[PET-OMAD-S (machine-learned potential)] Cu6ZnAl (P-6m2) (remark: without LO-TO splitting): top optical phonon = 300 cm-1
[DFT (LDA)] RbMg4P2As (P4/mmm), +1.2% strain applied along the [100] axis: volume = 24 Å³/atom
[r2SCAN+D3(BJ)] SrBi2O4 (C2/m), +1% uniaxial strain along [001]: volume = 18 Å³/atom
[rev-vdW-DF2] MAX-phase Sc2GaC: computed band gap = 0.0 eV